DFT results

Compound; Space group; Theory; Electronic density of states near the Fermi level (within about 0.2 eV) [states/eV per atom]
In₃Nb₂Sc; Cmmm, orthorhombic; PBEsol; 0.530
Zn₄CuPt; C2/m, monoclinic; r2SCAN+SOC; 0.289